Computed values

## O-deficient orthorhombic Pca2_1 Hf$_{0.25}$Zr$_{0.75}$O$_{2}$ with uncompensated vacancies on 1.56% of the O sites, cell relaxed to zero stress, single Zr$_{24}$Hf$_{8}$O$_{63}$ SQS, all units switched together via the tetragonal structure
r2SCAN results
remark: the same calculation in r2SCAN+rVV10 missed its lab check; real films switch at far lower fields
ideal coercive field from the steepest point of the switching energy profile, forward: 12.1 MV/cm
intrinsic coercive field for backward switching, from the steepest slope of the energy path: 12.2 MV/cm

## polar orthorhombic ZrO$_{2}$ (space group 29) with a cation-site Sn fraction of 3.12%, σ = 0, one Zr$_{31}$SnO$_{64}$ SQS supercell, coherent polarization reversal with polar/spacer layer exchange
r2SCAN results
remark: the same calculation in r2SCAN+rVV10 missed its lab check; another path to the same state is lower; real films switch at far lower fields
ideal coercive field from the steepest point of the switching energy profile, forward: 12.1 MV/cm
intrinsic coercive field for backward switching, from the steepest slope of the energy path: 12.2 MV/cm

## polar o-HfO$_{2}$ (Pca21) with 12.5% Al on the cation sublattice, 3.12% compensating vacancies on the O sublattice and sequential dopant filling of neighboring cation planes normal to the a axis, uniform P → −P switching, O through the cation planes via Pbcm, unstressed Hf$_{28}$Al$_{4}$O$_{62}$ cell
r2SCAN+rVV10 results
remark: this method missed its lab check; real films switch at far lower fields
ideal coercive field from the steepest point of the switching energy profile, forward: 17.5 MV/cm
intrinsic coercive field for backward switching, from the steepest slope of the energy path: 12.6 MV/cm

## B4-type GaN with 25% of its cation sites occupied by Sc, columnar dopant ordering along the c axis, free of stress, Ga$_{36}$Sc$_{12}$N$_{48}$ per cell, coherent 180° polarization switching through the hexagonal layered form
r2SCAN+rVV10 results
remark: this method missed its lab check; real films switch at far lower fields
ideal coercive field from the steepest point of the switching energy profile, forward: 29.0 MV/cm
intrinsic coercive field for backward switching, from the steepest slope of the energy path: 29.1 MV/cm